DFT-LDA predicts that the polar Pca2₁ phase of Hf0.5Zr0.5O2 with 3.12 cat.% Zn and compensating vacancies on 1.56% of O sites ((111) film, +2% biaxial strain, Zr16Hf15ZnO63 SQS cell, homogeneous polarization switching via Pbcm with O crossing the cation planes) (remark: the same calculation in r2SCAN+rVV10 missed its lab check; real films switch at far lower fields) has an ideal coercive field from the steepest point of the switching energy profile, forward of 18.0 MV/cm and an Ec,int from the path's maximum slope, backward direction of 16.7 MV/cm.
DFT (PBEsol) predicts that the polar Pca2₁ phase of HfO2 with 6.25 cat.% Y and compensating vacancies on 1.56% of O sites (ε = -2% (biaxial), (001) film, Hf30Y2O63 SQS supercell, uniform P reversal along the tetragonal-mediated path) (remark: the same calculation in r2SCAN+rVV10 missed its lab check; real films switch at far lower fields) has an ideal coercive field from the steepest point of the switching energy profile, forward of 15.1 MV/cm and an Ec,int from the path's maximum slope, backward direction of 10.2 MV/cm.
DFT (PBEsol) predicts that the polar Pca2₁ phase of ZrO2 with 6.25 cat.% La and compensating vacancies on 1.56% of O sites (ε = 0% (biaxial), (001) film, Zr30La2O63 SQS supercell, uniform P reversal, spacer and polar layers trading places) (remark: the same calculation in r2SCAN+rVV10 missed its lab check; real films switch at far lower fields) has an ideal coercive field from the steepest point of the switching energy profile, forward of 7.5 MV/cm and an Ec,int from the path's maximum slope, backward direction of 2.5 MV/cm.
DFT-LDA predicts that wurtzite-type GaN with zinc substituted on 12.5% and tin on 12.5% of the cation sites (zero pressure, single Ga36Zn6Sn6N48 SQS realization, uniform (no nucleation or domain walls) switching through the layered hexagonal structure) (remark: the same calculation in r2SCAN+rVV10 missed its lab check; real films switch at far lower fields) has an ideal coercive field from the steepest point of the switching energy profile, forward of 32.8 MV/cm and an Ec,int from the path's maximum slope, backward direction of 32.6 MV/cm.
r2SCAN meta-GGA predicts that polar orthorhombic (Pca21) ZrO2 with Ge on 3.12% of the cation sites and Ti on 3.12% of the cation sites (stress-free, one quasi-random Zr30GeTiO64 cell, uniform polarization reversal through the tetragonal structure) (remark: the same calculation in r2SCAN+rVV10 missed its lab check; real films switch at far lower fields) has an ideal coercive field from the steepest point of the switching energy profile, forward of 7.4 MV/cm and an Ec,int from the path's maximum slope, backward direction of 7.4 MV/cm.
r²SCAN+rVV10 predicts that polar orthorhombic (Pca21) ZrO2 with Se on 3.12% of the anion sites (shift-across path via Pbcm (O crosses the cation planes), homogeneous reversal, Zr32O62Se2 cell, zero stress) (remark: this method missed its lab check; real films switch at far lower fields) has an ideal coercive field from the steepest point of the switching energy profile, forward of 9.8 MV/cm and an Ec,int from the path's maximum slope, backward direction of 9.8 MV/cm.
r²SCAN+rVV10 predicts that polar orthorhombic (Pca21) ZrO2 with Sn on 6.25% of the cation sites ((001) film, +2% biaxial strain, Zr30Sn2O64 SQS cell, homogeneous polarization switching via Pbcm with O crossing the cation planes) (remark: this method missed its lab check; real films switch at far lower fields) has an ideal coercive field from the steepest point of the switching energy profile, forward of 13.4 MV/cm and an Ec,int from the path's maximum slope, backward direction of 13.4 MV/cm.
r2SCAN meta-GGA predicts that the polar Pca2₁ phase of ZrO2 with 3.12 cat.% Zn and compensating vacancies on 1.56% of O sites (ε = +2% (biaxial), (111) film, Zr31ZnO63 SQS supercell, uniform P reversal along the tetragonal-mediated path) (remark: the same calculation in r2SCAN+rVV10 missed its lab check; real films switch at far lower fields) has an ideal coercive field from the steepest point of the switching energy profile, forward of 5.6 MV/cm and an Ec,int from the path's maximum slope, backward direction of 5.6 MV/cm.
r²SCAN+rVV10 gives the polar Pca2₁ phase of HfO2 with 6.25 cat.% Gd and compensating vacancies on 1.56% of O sites (ε = -3% (biaxial), (111) film, Hf30Gd2O63 SQS supercell, uniform P reversal, spacer and polar layers trading places) (remark: this method missed its lab check; real films switch at far lower fields) an ideal coercive field from the steepest point of the switching energy profile, forward of 8.7 MV/cm and an Ec,int from the path's maximum slope, backward direction of 8.7 MV/cm.
r2SCAN meta-GGA gives the noncentrosymmetric orthorhombic Pca2₁ polymorph of Hf0.5Zr0.5O2 (ε = +1% (biaxial), (101) film, Hf16Zr16O64 SQS supercell, uniform P reversal along the tetragonal-mediated path) (remark: the same calculation in r2SCAN+rVV10 missed its lab check; real films switch at far lower fields) an ideal coercive field from the steepest point of the switching energy profile, forward of 13.6 MV/cm and an Ec,int from the path's maximum slope, backward direction of 13.5 MV/cm.
r²SCAN+rVV10 gives wurtzite GaN with In on 16.7% of the cation sites ((0001) film at +2% biaxial strain, one quasi-random Ga40In8N48 cell, uniform polarization reversal through the layered hexagonal structure) (remark: this method missed its lab check; real films switch at far lower fields) an ideal coercive field from the steepest point of the switching energy profile, forward of 36.5 MV/cm and an Ec,int from the path's maximum slope, backward direction of 36.6 MV/cm.
r²SCAN+rVV10 predicts that cation-codoped polar orthorhombic HfO2 containing Sc (6.25% of cation sites) and Mo (3.12% of cation sites) (stress-free, one Hf29Sc2MoO64 SQS, homogeneous ferroelectric reversal along the tetragonal-mediated path) (remark: this method missed its lab check; real films switch at far lower fields) has an ideal coercive field from the steepest point of the switching energy profile, forward of 16.0 MV/cm and an Ec,int from the path's maximum slope, backward direction of 15.9 MV/cm.
DFT (PBEsol) predicts that polar orthorhombic (Pca21) ZrO2 with Nb on 6.25% of the cation sites and N on 3.12% of the anion sites (stress-free, one quasi-random Zr30Nb2O62N2 cell, uniform polarization reversal with oxygen crossing the cation planes, through Pbcm) (remark: the same calculation in r2SCAN+rVV10 missed its lab check; real films switch at far lower fields) has an ideal coercive field from the steepest point of the switching energy profile, forward of 14.3 MV/cm and an Ec,int from the path's maximum slope, backward direction of 13.8 MV/cm.
DFT-LDA gives the polar Pca2₁ phase of HfO2 with 3.12 cat.% Be and compensating vacancies on 1.56% of O sites (ε = -2% (biaxial), (001) film, Hf31BeO63 SQS supercell, uniform P reversal, spacer and polar layers trading places) (remark: the same calculation in r2SCAN+rVV10 missed its lab check; real films switch at far lower fields) an ideal coercive field from the steepest point of the switching energy profile, forward of 13.5 MV/cm and an Ec,int from the path's maximum slope, backward direction of 14.8 MV/cm.
r²SCAN+rVV10 predicts that wurtzite GaN with Be on 16.7% of the cation sites and Zr on 16.7% of the cation sites (stress-free, one quasi-random Ga32Be8Zr8N48 cell, uniform polarization reversal through the layered hexagonal structure) (remark: this method missed its lab check; real films switch at far lower fields) has an ideal coercive field from the steepest point of the switching energy profile, forward of 25.5 MV/cm and an Ec,int from the path's maximum slope, backward direction of 24.8 MV/cm.
DFT (PBEsol) gives the polar Pca2₁ phase of Hf0.5Zr0.5O2 with 6.25 cat.% Eu and compensating vacancies on 1.56% of O sites (unstressed, a single quasi-random Hf15Zr15Eu2O63 supercell, uniform P reversal in which polar and spacer layers trade places) (remark: the same calculation in r2SCAN+rVV10 missed its lab check; real films switch at far lower fields) an ideal coercive field from the steepest point of the switching energy profile, forward of 10.4 MV/cm and an Ec,int from the path's maximum slope, backward direction of 7.2 MV/cm.